Calculations on HfNiSi4 (P2/c) with DFT-PBEsol yield a ⟨d⟩ from the Hf site to its 10 NNs of 2.757 Å.
Calculations on ZrHfSi4 (P2/c) with DFT-PBEsol yield a ⟨d⟩ from the Hf site to its 10 NNs of 2.799 Å.
Calculations on HfVMoSi6 (P2) with DFT-PBE yield a ⟨d⟩ from the Hf site to its 10 NNs of 2.706 Å.